{"formula": "In2Nb", "sg": "P4/mmm", "xc": "DFT (r2SCAN)", "volume [Å³/atom]": 21.6}
{"formula": "CaCu2GeTe4", "sg": "I-42m", "xc": "HSE03", "volume [Å³/atom]": 30.7}
{"formula": "InCuPtMg", "sg": "F-43m", "xc": "DFT-PBEsol", "volume [Å³/atom]": 16.0}
{"formula": "Hf2N2S", "sg": "P-3m1", "case": "at 2 gigapascals", "xc": "DFT-PBEsol", "volume [Å³/atom]": 13.8}